| crystal | space group | case | theory | result |
|---|---|---|---|---|
| Ta$_3$Ba$_2$Na$_2$O$_{10}$ | I4/mmm | - | r2SCAN | volume 14 Å³ per atom |
| AcPdP | I41md | - | r2SCAN | calculated band gap 0.0 eV |
| TiYO$_2$N | Cc | - | r2SCAN | density 5.18 g/cm³; cohesive energy 6.82 eV/atom |
| sodium indate | I4$_1$/amd | - | DD-r²SCANH with spin-orbit coupling | excess of the least direct gap over the band gap by DD-r2SCANH 0.44 eV |
| Bi$_2$Pd | Fm$\bar{3}$m | - | r²SCAN+rVV10 | net moment 0.0 μB per atom |
| Cu$_{10}$La$_2$H | Amm2 | no spin | r2SCAN | volume 15 Å³ per atom |
| Zn2ScO2N | R3m | - | HSE06+D3 | volume 11 Å³ per atom |
| Y3Ir2PtSn3 | P-62m | - | r2SCAN | net moment 0.0 μB per atom |
| CuBaSb | P4/nmm | - | r2SCAN | energy of formation -0.7 eV per atom |
| NbEuF$_6$ | R$\bar{3}$m | - | r2SCAN | elongation of the equilibrium shape 1; flatness of the equilibrium shape 1.06; mean surface energy of the equilibrium shape 0.26 J/m²; formation energy of a 5 nm particle -3.527 eV per atom |
| AlTlF$_6$ | P2$_1$/c | - | r²SCAN+rVV10 | energy of formation -2.9 eV per atom |
| copper aluminum telluride | Pna2$_1$ | $\mathrm{H_{i}}$ defect | r2SCAN | binding energy of one added H atom -1.13 eV; volume that one added H atom takes up -2.4 Å³; change of the cell's net moment with one H atom added 0.00 μB |